Calculated properties

When gaseous Mo(NtBu)2Cl⁻ (singlet, anion of: bis(tert-butylimido)chloromolybdenum) is calculated with r2SCAN-D4//ωB97X-D3(BJ), the S–T gap E_triplet − E_singlet (without ZPVE) is 0.14 eV.
We ran LC-ωPBE-D3(BJ)/SMD//B3LYP-D4 on the wet-etch step in which H3PO4 and H3O⁺ in water jointly break the Si-O bond of the SiO2 cluster model Si(OH)3-OSi(OH)3 (reactants plus 3 explicit H2O, preformed etchant complex conc. 1 M, associative mechanism) (remark: this method missed its lab check) and found that its reactant-complex free energy at 25 °C, referenced to the free reactants is 17.7 kJ/mol, its Gibbs free energy of the first transition state (Si-O bond formation and H transfer) relative to the separated reactants at 25 °C is 59.4 kJ/mol, its Gibbs free energy of the intermediate (adduct) relative to the separated reactants at 25 °C is 27.7 kJ/mol, its free energy of the second transition state (Si–O bond breaking and 2 hydrogen transfers) with respect to the isolated reactants at 25 °C is 57.7 kJ/mol and its free energy of the product complex with respect to the isolated reactants at 25 °C is 26.8 kJ/mol.
When the second transition state in the aqueous cleavage of the Si-Si bond of SiH2(OH)-Si(OH)3 (a cluster model of silicon) by OH⁻ (3 further explicit waters, etchant at 1 mol/L, associative path; at this point: Si-Si breaks) is calculated with ωB97M-V/SMD//B3LYP-D4, the Wiberg bond index (WBI) for the Si-Si bond to the departing group is 0.37, the net atomic charge of the silicon centre from intrinsic atomic orbitals is 1.24 e and the q_IAO(leaving Si) is 0.99 e.
We ran r2SCAN+rVV10 on a single Mn adatom on W(110) and found that its shortest distance to an W atom at the most stable adsorption site is 2.60 Å, its adsorption height at the most stable site, measured from the clean surface's topmost atom is 2.04 Å, its q_Bader at the most stable adsorption site is 0.30 e and its adatom spin moment magnitude (Hirshfeld) at the preferred adsorption site is 4.28 μB.
When CH3CH(ads) → CH3(ads) + CH(ads) on mixed-terminated (Al/Ni) NiAl(110) is calculated with harmonic transition-state theory on optB88-vdW//rev-vdW-DF2 (remark: the same calculation in rev-vdW-DF2 missed its lab check on barriers), the log10 of the forward rate constant in s⁻¹ at 200 °C is 1.6, the log10 of the forward rate constant in s⁻¹ at 300 °C is 3.6, the log10 of the forward rate constant in s⁻¹ at 400 °C is 5.0 and the base-10 logarithm of the per-site reverse rate constant in s⁻¹ at 300 °C and unit coverages is 4.0.
When interstitial N at the coincidence interface of C54 TiSi2(001) with bcc Ta(110) (most stable site, one solute atom per 1.18 nm², matched at 6:15 surface cells, rotated by 10.7°, Ta strained by 1.6% and 0.2%, with a the shortest axis and c the longest) is calculated with r²SCAN (remark: an idealized interface, with no sites tried inside the Ta), the closest N-Ta separation at the solute atom is 2.03 Å, the closest N-Ti separation at the solute atom is 2.27 Å, the Q_Bader(N solute) is -1.82 e and the Voronoi volume VV of solute N is 10.0 Å3.
We ran r²SCAN on C on the N site in 2H-AlN (lowest-energy configuration for each charge state) (remark: not checked against measurements) and found that its acceptor ionization energy (0/-) is 1.22 eV, its linear pressure coefficient of ε(0/-1) − E_VBM is 3 meV/GPa and its ∂(E_CBM − ε(0/-1))/∂P is 39 meV/GPa.
We ran DD-PBE0 + transition-state theory with r2SCAN prefactors on a-In-Ga-Zn-O (In:Ga:Zn = 2:3:1) containing an H_i defect (S3 (174-atom structural model)) (remark: a learned potential made the glass; the activation energy is too high, to judge by measurements) and found that its activation energy of diffusion for the defect in the +1 charge state, 100–400 °C is 1.16 eV and its log10 of the Arrhenius prefactor of the diffusivity in cm²/s for charge +1 between 100 and 400 °C is -1.6.